| compound | space group | case | functional | minimum distance between the two rhodium atoms [Å] |
|---|---|---|---|---|
| Ga8RhSe7 | C2/m | close pair | r2SCAN+D3(BJ) | 3.056 |